Calculated properties

Q: What does r2SCAN+rVV10 give for Mg(H2SO4)2(HSO4)2 (space group P2_1/c)?
A: The energy above the hull (EAH) is 0.0 meV per atom, the atomisation energy per atom is 4.19 eV per atom and the ρ is 2.41 g/cm^3.